Relaxed structures from a DFT study of Mo on W's site at the 1/2⟨111⟩ edge dislocation in W (Im-3m)

They can include metastable forms and reference structures, such as a clean host or a free molecule. Learned potentials proposed many of the starting structures, and made any amorphous part.

The defect in the dipole's cell (MoW608), relaxed in PBEsol with the first 428 atoms held:
609
Lattice="39.8148 0 0 0.4843 31.2347 -2.5757 0 0 7.7272" pbc="T T T"
W 0.711 15.689 -1.291
W 3.355 15.82 -1.294
W 6.01 15.929 -1.294
W 14.012 15.882 -1.284
W 8.679 15.984 -1.291
W 11.351 15.967 -1.287
W 27.293 19.743 -1.307
W 29.903 19.706 -1.28
W 32.508 19.807 -1.268
W 24.691 19.888 -1.308
W 22.074 20.048 -1.298
W 35.114 19.969 -1.275
W 37.748 20.111 -1.284
W 0.592 20.234 -1.29
W 19.429 20.182 -1.291
W 3.272 20.339 -1.292
W 16.762 20.297 -1.286
W 5.967 20.417 -1.292
W 11.377 20.444 -1.288
W 14.076 20.389 -1.286
W 8.672 20.455 -1.29
W 28.317 24.322 -1.302
W 25.301 24.433 -1.316
W 34.634 24.493 -1.264
W 22.467 24.559 -1.307
W 37.432 24.606 -1.277
W 0.388 24.712 -1.285
W 19.688 24.675 -1.297
W 3.152 24.807 -1.289
W 16.925 24.777 -1.291
W 5.909 24.88 -1.291
W 8.663 24.918 -1.29
W 11.415 24.911 -1.289
W 14.168 24.861 -1.289
W 28.538 28.661 -1.29
W 31.413 28.692 -1.287
W 25.661 28.755 -1.287
W 34.294 28.822 -1.287
W 22.781 28.905 -1.29
W 19.92 29.047 -1.291
W 37.164 28.962 -1.287
W 40.011 29.091 -1.287
W 3.028 29.21 -1.289
W 17.08 29.177 -1.29
W 5.849 29.31 -1.29
W 14.257 29.289 -1.29
W 8.653 29.368 -1.291
W 11.45 29.361 -1.29
W 31.744 24.36 -1.244
W 5.374 9.097 -0.057
W 7.901 9.272 -0.063
W 26.541 22.045 -0.076
W 0.574 0.068 -0.001
W 17.627 0.074 -0.002
W 3.426 0.197 -0.001
W 14.772 0.211 -0.003
W 6.273 0.311 -0.003
W 11.928 0.324 0
W 9.102 0.365 -0.002
W 34.573 4.195 0
W 37.372 4.295 -0.003
W 0.37 4.408 -0.006
W 3.21 4.536 -0.01
W 6.105 4.687 -0.01
W 12.079 4.715 -0.001
W 9.093 4.819 0
W 37.193 8.722 -0.002
W 39.901 8.827 -0.008
W 2.76 8.949 -0.023
W 10.375 9.293 0.041
W 37.052 13.234 0.002
W 39.701 13.363 0
W 2.523 13.502 -0.004
W 5.157 13.643 -0.005
W 7.801 13.742 -0.004
W 13.098 13.666 0.002
W 10.452 13.753 0
W 31.679 17.526 0.002
W 34.318 17.644 0.003
W 36.952 17.787 0.001
W 18.472 17.949 0.001
W 39.592 17.923 -0.003
W 2.43 18.047 -0.005
W 5.097 18.148 -0.005
W 15.82 18.071 0.002
W 7.779 18.21 -0.003
W 10.468 18.217 0
W 13.151 18.166 0.002
W 29.042 21.943 -0.008
W 23.981 22.227 -0.038
W 34.084 22.199 0.041
W 36.724 22.337 0.015
W 21.334 22.366 -0.014
W 18.644 22.481 -0.005
W 39.41 22.452 0.003
W 2.308 22.552 -0.002
W 5.031 22.632 -0.004
W 15.933 22.578 -0.001
W 7.758 22.681 -0.003
W 10.486 22.687 -0.001
W 13.212 22.651 0
W 27.516 26.477 0.012
W 30.499 26.459 -0.01
W 24.566 26.638 -0.007
W 33.462 26.607 0.008
W 21.699 26.785 -0.009
W 36.336 26.751 0.008
W 18.875 26.91 -0.005
W 39.164 26.873 0.003
W 2.158 26.983 0
W 16.072 27.02 -0.002
W 4.952 27.076 -0.002
W 7.733 27.134 -0.003
W 10.508 27.145 -0.002
W 13.285 27.104 -0.001
W 33.269 30.965 0
W 36.119 31.087 -0.002
W 38.972 31.217 -0.001
W 12.895 9.13 0.063
W 31.534 22.019 0.076
W 7.845 6.914 1.249
W 33.685 1.962 1.288
W 36.509 2.071 1.286
W 39.346 2.193 1.285
W 2.385 2.325 1.284
W 13.895 2.44 1.286
W 5.261 2.468 1.286
W 8.141 2.579 1.282
W 11.014 2.568 1.288
W 36.365 6.465 1.286
W 39.13 6.564 1.281
W 2.091 6.674 1.271
W 4.908 6.789 1.259
W 11.331 6.902 1.325
W 36.219 10.936 1.29
W 38.894 11.047 1.287
W 1.731 11.175 1.279
W 4.355 11.326 1.27
W 6.958 11.479 1.267
W 9.565 11.543 1.288
W 12.173 11.461 1.306
W 33.473 15.345 1.292
W 36.124 15.464 1.291
W 38.766 15.598 1.287
W 1.592 15.734 1.284
W 14.896 15.844 1.292
W 4.239 15.86 1.281
W 12.24 15.945 1.29
W 6.899 15.955 1.283
W 9.57 15.986 1.287
W 28.16 19.714 1.275
W 30.771 19.728 1.302
W 25.556 19.831 1.266
W 33.374 19.86 1.307
W 22.949 19.998 1.275
W 35.988 20.02 1.298
W 20.313 20.139 1.283
W 38.631 20.154 1.289
W 1.483 20.271 1.284
W 17.653 20.261 1.288
W 4.169 20.369 1.283
W 6.868 20.435 1.285
W 12.278 20.431 1.289
W 14.973 20.361 1.29
W 9.574 20.457 1.287
W 29.625 24.324 1.299
W 26.275 24.381 1.25
W 32.724 24.407 1.321
W 23.402 24.52 1.266
W 35.573 24.531 1.308
W 20.612 24.637 1.277
W 38.357 24.643 1.295
W 1.309 24.746 1.289
W 17.845 24.745 1.283
W 4.072 24.835 1.286
W 15.086 24.836 1.286
W 6.828 24.898 1.285
W 9.58 24.921 1.286
W 12.332 24.899 1.287
W 26.622 28.713 1.289
W 29.496 28.659 1.29
W 32.372 28.73 1.287
W 23.739 28.855 1.287
W 35.253 28.87 1.289
W 20.871 29.001 1.285
W 38.115 29.006 1.289
W 1.141 29.131 1.288
W 18.025 29.135 1.285
W 3.97 29.246 1.286
W 6.786 29.336 1.285
W 12.383 29.343 1.285
W 15.196 29.255 1.286
W 9.586 29.374 1.285
W 3.644 8.994 2.544
W 6.228 9.16 2.504
W 8.746 9.3 2.54
W 27.375 21.99 2.507
W 24.843 22.174 2.525
W 1.525 0.112 2.575
W 4.377 0.238 2.574
W 15.724 0.166 2.573
W 7.218 0.338 2.571
W 12.874 0.291 2.574
W 10.042 0.362 2.574
W 35.505 4.226 2.575
W 38.308 4.331 2.572
W 1.313 4.449 2.568
W 4.167 4.583 2.566
W 7.089 4.737 2.574
W 13.058 4.661 2.581
W 10.076 4.81 2.566
W 38.098 8.755 2.572
W 0.982 8.865 2.564
W 11.222 9.255 2.642
W 35.28 13.158 2.579
W 37.936 13.276 2.577
W 0.766 13.408 2.574
W 3.401 13.55 2.571
W 13.976 13.623 2.578
W 6.037 13.683 2.571
W 11.336 13.732 2.577
W 8.685 13.758 2.573
W 32.56 17.559 2.578
W 35.196 17.692 2.578
W 37.831 17.834 2.575
W 0.66 17.966 2.572
W 16.705 18.033 2.577
W 3.317 18.084 2.57
W 14.043 18.138 2.578
W 5.99 18.174 2.571
W 8.675 18.219 2.573
W 11.364 18.205 2.576
W 29.852 21.943 2.608
W 32.369 22.081 2.645
W 34.953 22.248 2.605
W 22.222 22.323 2.556
W 19.544 22.444 2.569
W 37.614 22.377 2.585
W 0.498 22.487 2.577
W 16.838 22.548 2.574
W 3.215 22.581 2.572
W 14.12 22.63 2.576
W 5.939 22.653 2.572
W 8.667 22.688 2.573
W 11.395 22.68 2.575
W 28.518 26.434 2.583
W 31.505 26.505 2.575
W 25.536 26.583 2.568
W 22.649 26.739 2.566
W 34.427 26.659 2.583
W 37.282 26.793 2.581
W 19.814 26.871 2.57
W 40.102 26.911 2.577
W 3.09 27.016 2.574
W 17.005 26.986 2.572
W 5.88 27.1 2.573
W 8.658 27.144 2.573
W 11.433 27.137 2.574
W 14.212 27.08 2.574
W 31.377 30.904 2.578
W 34.218 31.004 2.575
W 37.07 31.13 2.574
W 3.022 6.712 3.841
W 5.87 6.835 3.829
W 5.223 11.382 3.842
W 7.826 11.514 3.846
W 26.424 19.783 3.842
W 23.821 19.945 3.847
W 27.263 24.342 3.824
W 24.346 24.479 3.839
W 21.538 24.598 3.849
W 34.625 1.996 3.863
W 37.454 2.111 3.861
W 0.48 2.236 3.86
W 3.342 2.372 3.86
W 14.856 2.39 3.862
W 6.223 2.512 3.862
W 11.973 2.532 3.86
W 9.099 2.584 3.859
W 37.286 6.497 3.86
W 0.238 6.599 3.854
W 8.96 6.919 3.85
W 12.319 6.864 3.899
W 37.113 10.971 3.865
W 39.78 11.088 3.86
W 2.609 11.222 3.852
W 13.041 11.413 3.883
W 10.437 11.53 3.874
W 34.358 15.382 3.868
W 37.005 15.508 3.865
W 39.646 15.643 3.862
W 2.473 15.778 3.858
W 15.778 15.802 3.867
W 5.124 15.897 3.857
W 13.127 15.916 3.867
W 7.788 15.974 3.86
W 10.46 15.981 3.864
W 29.031 19.7 3.86
W 31.639 19.763 3.882
W 34.242 19.916 3.879
W 21.195 20.095 3.856
W 36.866 20.067 3.87
W 18.542 20.222 3.863
W 39.518 20.195 3.863
W 2.377 20.306 3.859
W 15.868 20.331 3.865
W 5.068 20.395 3.859
W 7.77 20.447 3.861
W 13.178 20.412 3.865
W 10.476 20.453 3.863
W 30.748 24.329 3.899
W 33.686 24.453 3.89
W 36.505 24.568 3.879
W 18.767 24.71 3.857
W 39.28 24.678 3.868
W 2.231 24.778 3.863
W 16.005 24.808 3.861
W 4.99 24.859 3.861
W 7.746 24.911 3.861
W 10.498 24.919 3.862
W 13.25 24.882 3.862
W 27.58 28.676 3.862
W 30.454 28.664 3.868
W 24.7 28.804 3.863
W 33.333 28.774 3.864
W 36.209 28.917 3.865
W 21.824 28.954 3.861
W 39.063 29.049 3.864
W 18.971 29.092 3.86
W 2.086 29.171 3.863
W 16.137 29.217 3.861
W 4.91 29.28 3.861
W 13.319 29.319 3.861
W 7.72 29.356 3.861
W 10.518 29.371 3.861
W 16.676 0.12 5.149
W 5.325 0.277 5.149
W 13.822 0.253 5.149
W 8.161 0.356 5.148
W 36.438 4.259 5.149
W 39.246 4.369 5.146
W 2.259 4.491 5.142
W 5.133 4.634 5.141
W 11.078 4.768 5.137
W 39.001 8.79 5.146
W 1.873 8.905 5.135
W 4.513 9.043 5.108
W 7.064 9.223 5.073
W 1.645 13.455 5.149
W 4.278 13.598 5.146
W 6.918 13.717 5.147
W 38.711 17.879 5.149
W 1.544 18.008 5.147
W 4.206 18.118 5.146
W 6.884 18.195 5.147
W 28.222 21.951 5.107
W 25.703 22.115 5.086
W 23.107 22.277 5.124
W 20.442 22.406 5.141
W 17.742 22.515 5.148
W 4.122 22.608 5.147
W 6.848 22.669 5.148
W 29.501 26.424 5.149
W 23.604 26.691 5.143
W 20.755 26.829 5.144
W 17.939 26.949 5.147
W 6.806 27.119 5.148
W 9.583 27.148 5.149
W 15.141 27.052 5.149
W 39.438 0.025 5.15
W 2.475 0.155 5.151
W 10.984 0.347 5.151
W 14.028 4.606 5.156
W 8.095 4.783 5.159
W 36.287 8.69 5.151
W 12.057 9.2 5.225
W 9.556 9.3 5.156
W 36.167 13.195 5.154
W 38.819 13.319 5.152
W 12.218 13.703 5.154
W 9.568 13.762 5.15
W 33.439 17.599 5.154
W 36.074 17.739 5.153
W 17.589 17.992 5.153
W 14.932 18.106 5.154
W 9.572 18.221 5.15
W 12.259 18.189 5.153
W 30.696 21.97 5.212
W 33.223 22.145 5.207
W 35.836 22.293 5.172
W 38.511 22.415 5.157
W 1.403 22.52 5.151
W 15.027 22.606 5.151
W 9.577 22.69 5.15
W 12.304 22.668 5.151
W 26.515 26.529 5.15
W 32.489 26.555 5.159
W 35.384 26.706 5.16
W 38.225 26.834 5.155
W 1.223 26.947 5.152
W 4.022 27.047 5.15
W 12.358 27.123 5.15
W 32.322 30.931 5.152
W 35.168 31.045 5.15
W 38.021 31.173 5.15
W 35.567 2.032 6.438
W 38.399 2.151 6.436
W 1.431 2.28 6.436
W 4.301 2.42 6.437
W 12.933 2.49 6.436
W 7.182 2.55 6.436
W 10.057 2.582 6.439
W 35.444 6.435 6.438
W 38.208 6.53 6.435
W 1.163 6.636 6.426
W 3.961 6.749 6.413
W 6.849 6.882 6.393
W 35.324 10.903 6.442
W 38.005 11.008 6.439
W 0.849 11.131 6.433
W 3.483 11.273 6.424
W 6.089 11.435 6.417
W 8.694 11.537 6.429
W 35.241 15.422 6.443
W 37.886 15.553 6.44
W 13.293 6.811 6.466
W 10.273 6.922 6.451
W 11.304 11.501 6.455
W 19.298 15.622 -1.289
W 16.659 15.758 -1.285
W 26.237 4.122 0
W 29.012 4.096 0
W 31.789 4.123 0.001
W 23.455 4.192 0
W 20.656 4.295 0.002
W 17.84 4.415 0.005
W 14.991 4.553 0.006
W 23.57 8.638 0.001
W 26.291 8.575 -0.003
W 29.018 8.553 -0.001
W 31.747 8.574 0.001
W 34.473 8.634 0.002
W 20.856 8.728 0.003
W 18.155 8.838 0.008
W 15.49 8.967 0.026
W 29.024 13.022 0
W 31.712 13.047 0.002
W 23.664 13.136 -0.004
W 26.337 13.053 -0.003
W 34.39 13.124 0.003
W 21.007 13.252 -0.003
W 18.364 13.384 -0.001
W 15.731 13.527 0.002
W 26.379 17.54 -0.004
W 29.028 17.481 -0.001
W 23.743 17.667 -0.005
W 21.111 17.813 -0.002
W 27.611 30.897 -0.001
W 30.435 30.886 0.001
W 24.773 30.991 0
W 21.92 31.124 0
W 25.276 1.926 1.288
W 28.077 1.872 1.288
W 30.875 1.887 1.288
W 22.458 2.027 1.288
W 19.624 2.152 1.289
W 16.771 2.29 1.288
W 28.097 6.325 1.288
W 30.849 6.332 1.288
W 22.591 6.436 1.289
W 25.344 6.364 1.288
W 33.605 6.383 1.288
W 19.83 6.534 1.293
W 17.058 6.646 1.301
W 14.249 6.765 1.31
W 25.417 10.828 1.286
W 28.118 10.789 1.287
W 30.825 10.796 1.288
W 33.528 10.847 1.29
W 22.729 10.912 1.284
W 20.055 11.021 1.287
W 17.402 11.149 1.293
W 14.776 11.299 1.302
W 25.469 15.327 1.283
W 28.135 15.262 1.285
W 30.808 15.269 1.289
W 22.818 15.442 1.283
W 20.178 15.576 1.286
W 17.539 15.713 1.29
W 18.58 0.028 2.575
W 27.162 4.107 2.575
W 29.937 4.099 2.576
W 32.715 4.143 2.576
W 24.384 4.165 2.575
W 21.591 4.258 2.577
W 18.782 4.373 2.579
W 15.946 4.505 2.583
Mo 24.476 8.613 2.573
W 27.197 8.563 2.574
W 29.926 8.555 2.576
W 32.655 8.59 2.577
W 21.762 8.695 2.576
W 35.381 8.661 2.577
W 19.054 8.8 2.581
W 16.376 8.921 2.593
W 13.754 9.07 2.624
W 27.232 13.037 2.573
W 29.92 13.024 2.576
W 24.553 13.104 2.572
W 32.606 13.068 2.578
W 21.891 13.21 2.572
W 19.244 13.339 2.574
W 16.608 13.479 2.577
W 27.261 17.511 2.572
W 29.912 17.484 2.576
W 24.62 17.62 2.571
W 21.989 17.765 2.573
W 19.353 17.905 2.576
W 28.553 30.881 2.576
W 25.721 30.953 2.576
W 22.871 31.078 2.577
W 20.016 31.216 2.575
W 26.212 1.901 3.864
W 29.009 1.869 3.865
W 31.809 1.906 3.864
W 23.399 1.99 3.864
W 20.57 2.109 3.865
W 17.725 2.243 3.864
W 26.263 6.345 3.863
W 29.015 6.322 3.863
W 31.768 6.345 3.864
W 23.511 6.41 3.863
W 34.524 6.407 3.863
W 20.752 6.5 3.866
W 17.985 6.607 3.873
W 15.193 6.724 3.884
W 26.317 10.812 3.861
W 29.021 10.786 3.863
W 31.727 10.808 3.865
W 23.624 10.88 3.859
W 34.426 10.873 3.866
W 20.945 10.982 3.861
W 18.284 11.105 3.867
W 15.649 11.246 3.875
W 26.356 15.298 3.859
W 29.026 15.256 3.863
W 31.698 15.288 3.866
W 23.701 15.4 3.858
W 21.057 15.53 3.86
W 18.419 15.668 3.864
W 25.383 8.592 5.146
W 28.108 8.556 5.15
W 25.444 13.077 5.148
W 22.777 13.172 5.147
W 20.125 13.295 5.149
W 28.144 17.49 5.149
W 25.499 17.577 5.147
W 22.866 17.716 5.147
W 25.311 4.14 5.151
W 28.087 4.098 5.151
W 30.862 4.108 5.152
W 22.524 4.225 5.151
W 33.643 4.167 5.152
W 19.72 4.334 5.154
W 16.896 4.459 5.158
W 30.837 8.562 5.152
W 33.565 8.611 5.153
W 22.664 8.665 5.152
W 19.953 8.763 5.155
W 17.263 8.878 5.164
W 14.617 9.017 5.187
W 28.127 13.027 5.15
W 30.817 13.033 5.153
W 33.499 13.094 5.154
W 17.486 13.431 5.151
W 14.854 13.576 5.154
W 30.796 17.5 5.153
W 20.233 17.859 5.151
W 26.667 30.92 5.15
W 29.493 30.877 5.152
W 23.823 31.034 5.152
W 20.968 31.17 5.151
W 27.145 1.883 6.44
W 29.942 1.875 6.44
W 32.746 1.932 6.439
W 24.338 1.955 6.44
W 21.515 2.068 6.439
W 18.675 2.197 6.44
W 15.814 2.339 6.439
W 27.18 6.332 6.439
W 29.932 6.325 6.44
W 24.428 6.384 6.439
W 32.686 6.362 6.44
W 21.672 6.466 6.441
W 18.908 6.569 6.446
W 27.218 10.798 6.437
W 29.924 10.788 6.439
W 32.628 10.825 6.441
W 21.835 10.946 6.436
W 24.52 10.853 6.436
W 19.168 11.062 6.44
W 16.523 11.195 6.447
W 27.245 15.276 6.436
W 29.917 15.258 6.44
W 32.586 15.313 6.443
W 24.584 15.362 6.434
W 21.937 15.485 6.435
W 16.128 6.685 6.456
W 13.907 11.356 6.457
